Calculated properties

Ir(111)-(2×2) with 0.25 ML of O in fcc sites, surface Ir atom (bonded to 9 Ir, and to Si of the adsorbate; 1.2 Å below the adsorbate-free surface's top heavy atom) beside reacted Si2Cl6 (split into Cl2Si (on Ir and O), Cl3OSi (with O from the slab, on Ir) and Cl (on Ir)), surface coverage 0.98 nm⁻² by PBEsol ΔSCF on r2SCAN+rVV10 geometries (remark: its lab check passed, but had no case like this; other products may be lower) => Ir 4f7/2 core-level binding energy relative to EF (calibrated against one experimental peak) 60.59 eV, Ir 4f7/2 BE shift from the substrate signal -0.21 eV